Calculated properties

Q: What does HSE06 (partly with r2SCAN force constants) + T-matrix and Boltzmann transport give for Ir_C in 4H-SiC (space group P63mc) (1×10²⁰ cm⁻³ defects of charge +1 on quasi-cubic C sites of the 4H lattice, mean over crystal directions, ignoring scattering by free carriers) (remark: the same calculation in r2SCAN missed its lab check on dopants that give free carriers; the defect's scattering is probably a little low; from a small supercell, whose images affect the defect strongly)?
A: The reduction of the lattice thermal conductivity at 300 K is 71 % and the added thermal resistivity at 300 K is 5.1 m K/kW.

Task: estimate the PBEsol (partly with r2SCAN force constants) + T-matrix and Boltzmann transport result for Cd on C's site in C (space group Fd-3m) (charge +1, 3 unpaired electrons, no free-carrier scattering, 1e20 defects/cm³) (remark: the same calculation in r2SCAN missed its lab check on dopants that give free carriers; leaves out scattering by the defect's spin or reorientation; from a small supercell, whose images affect the defect strongly).
Answer: reduction of the lattice thermal conductivity at 300 K 79 % and added thermal resistivity at 300 K 1.6 m K/kW